gaseous SiMe(OEt)3⁺, doublet, cation of: triethoxy(methyl)silane
functional: ωB97X-D3(BJ)
lowest Hirshfeld spin population on one ethoxo ligand: 0.00
highest Hirshfeld spin population on one ethoxo ligand: 0.89